Calculated properties

According to GGA-PBEsol, the band of the bend of OH bonded to Si (mixed with the Si-O stretch of OH bonded to Si; the lower in wavenumber of 2 such; one mode per cell) at the reacting site before the step O-H* + O-SiH3* → (O)2SiH2* + H2 (earlier: SiH3(NiPr2) binds at O-H and loses NiPr2 as HNiPr2) on amorphous SiO2 with 4.1 OH per nm² (1.5 nm² cell) (remark: not checked against measurements; one small patch, and a learned potential made the glass; rough, from few k-points) has an infrared intensity per cell, sum of the two in-plane polarizations of 61 km/mol.